Q: What does r2SCANh give for SrPbCu4O4 (space group P21/c)?
A: The ΔH_f is -1.15 eV atom⁻¹.

Task: estimate the r²SCAN result for triberyllium diphosphide (space group Ibam).
Answer: ΔH_f -0.31 eV atom⁻¹

Task: estimate the HSE result for MnSnN₂ (space group Pna2₁).
Answer: ΔH_f -0.11 eV atom⁻¹

Task: estimate the r²SCAN result for Mo3C2H (space group Immm).
Answer: ΔH_f -0.03 eV atom⁻¹

Task: estimate the r²SCAN result for ScMo6As2Se6 (space group R-3).
Answer: ΔH_f -0.59 eV atom⁻¹

Q: What does r²SCAN give for Ti₂Ge (space group I4/mmm)?
A: The ΔH_f is -0.65 eV atom⁻¹.

Task: estimate the HSE result for ordered Cd₀.₅Zn₀.₅As₂ (space group F222).
Answer: ΔH_f -0.14 eV atom⁻¹

Q: What does r²SCAN give for Fe3CoSi4 (space group P1)?
A: The ΔH_f is -0.34 eV atom⁻¹.

Q: What does r²SCAN give for MgZnSiO₄ (space group Imma)?
A: The ΔH_f is -2.60 eV atom⁻¹.

In experiments on MoO3 (molybdite, Pnma), the formation enthalpy is -745.2 kJ/mol, or -1.931 eV/atom (298 K).
Task: estimate the r2SCAN+U result for molybdic oxide (space group Ima2).
Answer: ΔH_f -1.89 eV atom⁻¹

Task: estimate the r²SCAN result for ordered Mg₀.₅Zn₀.₅O (space group P4/nmm).
Answer: ΔH_f -2.25 eV atom⁻¹

Task: estimate the r²SCAN result for LiIn5P4Te2 (space group R3m).
Answer: ΔH_f -0.44 eV atom⁻¹

Q: What does r²SCAN give for Co2GaGe (space group Fm-3m)?
A: The ΔH_f is -0.06 eV atom⁻¹.

Task: estimate the r²SCAN result for Sr₂VMoO₆ (space group P4/mmm).
Answer: ΔH_f -2.85 eV atom⁻¹

Task: estimate the r²SCAN result for MnCu₇ (space group Fm3̄m).
Answer: ΔH_f 0.01 eV atom⁻¹

Task: estimate the r²SCAN result for Ti3Tl (space group Pm-3n).
Answer: ΔH_f -0.07 eV atom⁻¹

Task: estimate the r²SCAN result for Ti₄Pd (space group I4/mmm).
Answer: ΔH_f -0.23 eV atom⁻¹

Q: What does r²SCAN give for NaY2Hf4C2N5 (space group R-3m)?
A: The ΔH_f is -1.53 eV atom⁻¹.

In experiments on Bi2O3 (P21/c), the formation enthalpy is -573.9 kJ/mol.
Task: estimate the r2SCAN+rVV10 result for bismuth trioxide (space group C2/c).
Answer: ΔH_f -1.32 eV atom⁻¹

Task: estimate the r²SCAN result for Pd₅Au₇ (space group P2/m).
Answer: ΔH_f -0.11 eV atom⁻¹

Q: What does r²SCAN give for Nb₂VGe₂ (space group P4/mbm)?
A: The ΔH_f is -0.43 eV atom⁻¹.

Q: What does r2SCAN+rVV10 give for ordered CdIn₀.₅Al₀.₅SbTe (space group C2)?
A: The ΔH_f is -0.32 eV atom⁻¹.

Q: What does r²SCAN give for Cu₂CdSiSe₄ (space group Pmn2₁)?
A: The ΔH_f is -0.47 eV atom⁻¹.

Task: estimate the r²SCAN result for Mg₃NbNi₈Ga₃Ge (space group Pm3̄m).
Answer: ΔH_f -0.31 eV atom⁻¹

Task: estimate the r²SCAN result for BaMgZnS3 (space group Pmn21).
Answer: ΔH_f -1.57 eV atom⁻¹

Q: What does r²SCAN give for HoV₆Sn₆ (space group P6/mmm)?
A: The ΔH_f is -0.26 eV atom⁻¹.

Task: estimate the r²SCAN result for Ir3Ge (space group I4/mcm).
Answer: ΔH_f -0.10 eV atom⁻¹

Q: What does HSE give for ZnBe₂S₃ (space group Cmc2₁)?
A: The ΔH_f is -1.10 eV atom⁻¹.

Task: estimate the r²SCAN result for CH3NH3Na2InSi(BF4)2F6 (space group P1).
Answer: ΔH_f -2.31 eV atom⁻¹

Task: estimate the r²SCAN result for Ba₃Al₆Ge₂O₁₆ (space group C2).
Answer: ΔH_f -2.99 eV atom⁻¹

Task: estimate the r²SCAN result for rutile cobalt(IV) oxide.
Answer: ΔH_f -1.12 eV atom⁻¹

Q: What does r²SCAN give for ordered Cd₀.₅Zn₀.₅Se (space group P4̄m2)?
A: The ΔH_f is -0.79 eV atom⁻¹.